First-principles data

| Crystal | Case | Theory | Remark | Result |
|---|---|---|---|---|
| reaction HI* + F* → HF* + I* on Ru(0001) precovered with 11.8 O per nm² | 1.02 nm² cell | rev-vdW-DF2 | this method missed its lab check on clean surfaces' barriers; the barrier may be too low, as DFT didn't follow the whole path; DFT didn't follow the whole path | activation barrier from the separately adsorbed reactants 0.63 eV; reverse activation barrier from the separately adsorbed products 1.86 eV |
| elementary step CH$_{3}$CCH* + O* → CH$_{2}$CCH* + OH* on Mo(110) | - | optB88-vdW//rev-vdW-DF2 | the same calculation in rev-vdW-DF2 missed its lab check | activation barrier from the separately adsorbed reactants 1.81 eV |